Task: estimate the PET-OMat-S (machine-learned potential) result for tetragonal Hf3Zn2Sn (P4/mmm).
Answer: E_form -0.2 eV/atom